Computed values

Mo(CO)6 adsorbed on a full inhibitor layer of trimethoxy(propyl)silane (bound by Si(nPr)(OMe)3 + H* → SiC5H13O2* + CH4O; 2.8 per nm²) on a-SiO$_{2}$ (4.1 OH/nm²) (lateral cell area: 1.45 nm²) was studied in r2SCAN+rVV10 (remark: not checked against measurements; one patch of a glass that a learned potential made; the slab has a lower form), where its E$_{ads}$ of the molecule (negative = bound) equals -0.47 eV.
An O atom (bonded to 3 In; to 3 In and 1 Zn without the defect; 2.42 Å from the defect) at interstitial H (charge +1; as a hydroxyl; nearest metals In at 2.5 Å, In at 2.6 Å, In at 2.9 Å, In at 3.2 Å and Zn at 3.2 Å) in a-In-Zn-O (cation ratio In:Zn = 1:1) was studied in DFT (r2SCAN) (remark: not checked against measurements; a learned potential made the glass; includes a lasting rearrangement of the glass; without the cell's charged background, about 0.2 eV higher per unit of positive charge; with the core hole its sign may differ), where its initial-state chemical shift of the O 1s binding energy from its mean in the defect-free film equals -0.15 eV and its ΔE$_{B}$(O 1s, initial state) with respect to the same site in the defect-free cell equals -0.27 eV.
decomposition of adsorbed COOH to adsorbed CO and adsorbed OH on the Mo(110) surface was studied in rev-vdW-DF2 (remark: this method missed its lab check), where its reaction barrier measured from the adsorbed reactant equals 0.37 eV.
Within r2SCAN+rVV10//rev-vdW-DF2, CH$_{3}$CHNCH$_{3}$/NiAl(110) with mixed Al/Ni termination (remark: the same calculation in rev-vdW-DF2 missed its lab check) is found to have a binding energy to the surface (negative if bound) of -1.09 eV and a ΔE$_{form}$ with CH$_{4}$, NH$_{3}$ and H$_{2}$ gases as the energy reference of 2.82 eV.
Within PBEsol ΔSCF on r2SCAN geometries, a $\mathrm{Mg_{Zn}}$ center in InGaZnO$_{4}$ (space group P2/m) (Ga and Zn ordered in rows, charge 0, atom: O with 2 Ga at 1.87 to 2.16 Å, 1 Mg at 1.97 Å and 1 Zn at 1.98 Å, 2.0 Å from the defect) (remark: such values missed their lab check) is found to have an oxygen 1s core-electron binding energy minus its value at the same site in the defect-free lattice of -0.13 eV and an O 1s core-level shift with respect to the site-averaged pristine bulk value of -0.03 eV.
Within ωB97M-V//ωB97X-D3(BJ), NCO neutral loss (NbCl$_{4}$(NCO)⁻ → NbCl$_{4}$⁻, gas phase) (remark: not checked against measurements; far from the other functionals) is found to have a dissociation energy D_0 of 3.68 eV.
the reaction RuO(PhEt)* → RuO* + PhEt* on Ru(10-15) (PhEt: ethylbenzene) was studied in harmonic transition-state theory on rev-vdW-DF2 (remark: this method missed its lab check on barriers; the barrier may be too low, as DFT didn't follow the whole path), where its decadic logarithm of the forward rate coefficient in s⁻¹ at 200 °C equals 9.9, its decadic logarithm of the forward rate coefficient in s⁻¹ at 300 °C equals 10.5, its decadic logarithm of the forward rate coefficient in s⁻¹ at 400 °C equals 10.8 and its log10 of the reverse rate constant in s⁻¹ at 300 °C, per site at unit coverages equals 7.3.
Within DFT (PBEsol), LiAg$_{2}$Ge (space group Fm$\bar{3}$m) (remark: not checked against measurements) is found to have a total Fermi surface area, summed over both spins of 26.2 Å⁻², a ⟨v$_{F}$⟩ of 10.5 ×10⁵ m/s and a DOS at E$_{F}$ of 0.244 states/(eV atom).